First-principles data

Compound & Space group & System & Functional & Remark & Result \\
\hline
MgO & Fm-3m & recoiling Mg atom, bonded to 6 O, 184-atom cell at 0 K, kicked along [-1 -0.15 0.14], 12° from pointing at a bonded neighbour, on a line that passes 0.4 Å from the O atom 2.0 Å ahead, one trajectory after a recoil of 81 eV & HSE06 on r2SCAN geometries & not checked against measurements & maximum potential energy along the trajectory relative to the perfect crystal 56.82 eV \\
cubic GeSi & F-43m, #216 & Ge primary knock-on atom (PKA), primary knock-on atom with 4 bonds to Si, given 20.6 eV of kinetic energy along [1 0.08 0.09], 55° from head-on with a bonded neighbor, aimed 1.4 Å wide of the Si atom 4.4 Å ahead, one 144-atom simulation at 0 K & r2SCAN molecular dynamics & - & ΔE_pot at 59.36 fs (relative to the pristine crystal) 11.63 eV; ΔE_pot at 88.63 fs (relative to the pristine crystal) 12.96 eV; ΔE_pot at 132.4 fs (relative to the pristine crystal) 16.90 eV; ΔE_pot at 196.99 fs (relative to the pristine crystal) 15.51 eV; ΔE_pot at 297.48 fs (relative to the pristine crystal) 13.59 eV; ΔE_pot at 446.68 fs (relative to the pristine crystal) 11.85 eV \\